DFT results

intermetallic Ba2IrPtSn4 (Amm2) by r²SCAN -> average Bader volume per Ba atom 28.0 Å³, average Bader volume per Ir atom 26.6 Å³, average Bader volume per Pt atom 26.7 Å³, average Bader volume per Sn atom 27.0 Å³
C21H25NO6 (P1) by r2SCAN+rVV10 -> average Bader volume per C atom 9.3 Å³, average Bader volume per H atom 6.3 Å³, average Bader volume per O atom 16.0 Å³, average Bader volume per N atom 13.6 Å³